DFT results

compound	symmetry	case	functional	remark	transverse ordinary magnetoresistance Δρ/ρ_0 (three-axis mean, B × mean free path = 100 T·nm) [%]	transverse ordinary magnetoresistance Δρ/ρ_0 (three-axis mean, B × mean free path = 1000 T·nm) [%]	orbital Δρ_∥/ρ_0 averaged over three axes at Bℓ = 100 T·nm [%]	orbital Δρ_∥/ρ_0 averaged over three axes at Bℓ = 1000 T·nm [%]
TaPt2	#63	DFT structure at the r2SCAN level, a axis longest and c shortest	PBEsol + Boltzmann transport with a constant mean free path	not checked against measurements	0.52	25	0.27	8.9
Lu5NiPb3	#193	after r2SCAN structural relaxation	r2SCAN + Boltzmann transport with a constant mean free path	not checked against measurements	6.1	130	3.4	45